First-principles data

Q: What does DFT (PBEsol) give for WAs2 (space group P-6m2) (remark: without LO-TO splitting)?
A: The maximum zone-center phonon frequency (no LO-TO splitting) is 321 cm-1.